| crystal | space group | system | method | density of states within about 0.4 eV of the Fermi level [states/eV per atom] |
|---|---|---|---|---|
| Sn3S2Te4 | - | sheet | SCAN | 0.355 |
| monoclinic Cu2H | #12 | - | PBE | 0.170 |
| tetragonal Al3Cu2 | #139 | Cd-on-Al substitution (next to 8 Al and 4 Cu), 1-in-15 replacement | LDA | 0.337 |
| trigonal HfN6Ti4V | #156 | - | r2SCAN | 0.481 |